When the intrinsic stacking fault on (111) in a random zinc-blende GaAs0.25Sb0.75 alloy (without segregation) is calculated with PBEsol on r2SCAN geometries (remark: the same calculation in r2SCAN missed its lab check), the fault energy is 44.1 mJ/m².
We ran rev-vdW-DF2 on an ordered monolayer of the carboxylic acid C12H24O2 (R-COOH → RCOO* + H*, R = undecyl, H* on a surface anion) on clean (111) facet of Cu<sub>2</sub>O (3.23 molecules per square nanometre, with 1 in the computational cell) (remark: this kind of calculation missed its lab check; a non-stoichiometric surface may be more stable; protons moved, so the layer isn't quite the equation's product; includes a rearrangement of the surface) and found that its d<sub>SAM</sub> (top uncoated-surface atom to top adsorbate atom, excl. H) is 11.1 Å.
When fcc Cu(110) with 7.4 × 10¹⁴ N atoms/cm², randomly deposited and annealed (sample-averaged (N = 2), 108 Å² surface area per cell) is calculated with LAK + Boltzmann transport (remark: the same calculation in r2SCAN missed its lab check), the fraction of drift momentum lost in surface scattering, 1 - p (0 if specular) is 0.848, the (ρ<sub>film</sub> − ρ<sub>0</sub>)·t/2 for a thick film with two identical surfaces, averaged over current directions is 11.18 μΩ cm nm, the surface-scattering contribution to the resistivity–thickness product per surface, thick-film limit, current along [1-10] is 11.98 μΩ cm nm and the surface-scattering contribution to the resistivity–thickness product per surface, thick-film limit, current along [001] is 10.38 μΩ cm nm.
We ran r2SCAN + Landauer transport on interstitial carbon at an asymmetric 22° grain boundary in hexagonal close-packed ruthenium, boundary planes (10 -9 -1 7)/(5 -11 6 7) (number 96 of 101 candidate sites, most stable first, ranked by a machine-learned force field, solute areal density 0.84 nm⁻²) (remark: this method missed its lab check on pure metals' clean boundaries) and found that its added area-specific resistance vs. the undoped boundary is 0.054 fΩ m², its AR is 0.716 fΩ m², its electron reflection coefficient R (mean), (10 -9 -1 7) side incidence is 52.7 %, its electron reflection coefficient R (mean), (5 -11 6 7) side incidence is 53.8 % and its ballistic Landauer conductance per unit area is 0.7435 ×10¹⁵ S/m².
We ran B2GP-PLYP-D3(BJ)//ωB97X-D3(BJ) on the gas-phase dissociative electron attachment e⁻ + LuO → Lu + O⁻ (remark: not checked against measurements; includes a large, rough spin-orbit shift; an atom's spin-orbit lowering may be too small) and found that its 0 K thermochemical threshold energy is 5.48 eV.
We ran r2SCAN+rVV10 on a shorted capacitor of polar (Pca21) Hf0.5Zr0.5O2 (001) between Ti-ended TiN(111) electrodes (8 cation planes thick, ordered alloy, rock-salt TiN strained to fit the film, abrupt single-domain model, polarization counted from cubic fluorite, polarized from bottom to top, with one O vacancy between cation planes 6 and 7 from the bottom, on a site that is fourfold in the bulk, one per 79 Å², neutral cell, planes counted from the interface that the polarization points away from) (remark: not checked against measurements; the film became distorted at an interface) and found that its layer-resolved defect-induced band shift vs. E<sub>F</sub> (cation layer 7) is 0.10 eV and its layer-resolved defect-induced band shift vs. E<sub>F</sub> (cation layer 8) is 0.00 eV.
We ran rev-vdW-DF2 on substitutional Nb on one Si site 4.5 Å below the Si-terminated CoSi<sub>2</sub>(111) surface (remark: this method missed its lab check on pure metals; the thin clean slab is slightly more stable with its upper planes slid) and found that its formation energy of substitutional Nb on the Si site (referenced to the elemental solids) is 0.47 eV and its segregation energy E<sub>seg</sub> with respect to the same type of site at a depth of 6.1 Å (negative if this site is favoured) is 0.02 eV.
When a F dopant on an O site in sinoite (N<sub>2</sub>OSi<sub>2</sub>) (in the q = +1 charge state) is calculated with DFT-r2SCAN (remark: such values missed their lab check; the frozen core may make Si's shifts 10 to 20% too large), the initial-state Si 2p core-level binding-energy shift relative to the perfect crystal, averaged over 2 atoms 1.8 Å from the defect center is 1.52 eV, the initial-state Si 2p core-level binding-energy shift relative to the perfect crystal, averaged over 2 atoms 3.4 Å from the defect center is 0.69 eV and the initial-state Si 2p core-level binding energy shift relative to the pristine crystal for an atom 3.7 Å from the defect center is 0.68 eV.
We ran BEEF-vdW on rescaled rev-vdW-DF2 geometries on the Si adatom on the Al-terminated Al<sub>3</sub>Ta(110) surface (1.4 × 10¹⁴ Si atoms/cm², lowest-energy position) (remark: the same calculation in rev-vdW-DF2 missed its lab check on pure metals; metastable, as a structure with a displaced host atom lies lower) and found that its adsorption energy (Si taken from solid Si, negative if exothermic) is 0.62 eV.
We ran rev-vdW-DF2 on the band of the symmetric C-H stretch of CH3 bonded to N (mixed with the C-H stretch of CH2 bonded to C and N; 3 modes per cell) at the reacting site after the step O-H* + Hf(NEtMe)4 → O-Hf(NEtMe)3* + HNEtMe on 2×1-reconstructed (100) face of germanium with each row consisting of identically oriented OH–Ge–Ge–H dimers (cell area 1.3 nm²) (remark: the product may have lower forms) and found that its intensity-weighted average harmonic wavenumber is 2854 cm^-1.
We ran ωB97M-V/SMD//B3LYP-D4 on the aqueous-phase oxidation of GeHF<sub>2</sub>-SiH<sub>3</sub> (a model cluster for SiGe) with H<sub>2</sub>O<sub>2</sub> at the Ge-Si bond (3 additional explicit water molecules, 1 M etchant, stepwise oxidation) (remark: this method missed its lab check; ωB97M-V's barriers for Ge and SiGe are far above those from measured etch rates) and found that its activation free energy at 25 °C (largest rise from the reactants or any earlier minimum) is 85.4 kJ mol⁻¹, its lg(k/s⁻¹) per bond from Eyring theory at 25 °C and c(etchant) = 1 mol/L is -2.2 and its log_10 of the second-order transition-state theory rate constant per bond in M⁻¹ s⁻¹ (25 °C, dilute limit) is -2.2.
When the gas-phase reaction Al(C2H5)2(EtCp) → Al(C2H5)2 + EtCp is calculated with RPBE//PBE0-D3(BJ) (remark: not checked against measurements), the ΔH<sub>rxn</sub> at 298 K is 248.6 kJ mol⁻¹.